Computed values

Compound; Case; Method; Mean length of the stretching bonds [Å]
otherwise H-covered Si(001)-2×1; "band of the Ge-H stretch of GeH2 bonded to two Si (the higher in wavenumber of 2 such; one mode per cell) at the reacting site before the step Cl* + H* → HCl(g) (with both atoms from the first of two neighbouring top atoms that aren't dimerised (SiH-Cl and GeH-H); each site atom also has an outer H), 2.4 nm² cell"; rev-vdW-DF2; 1.539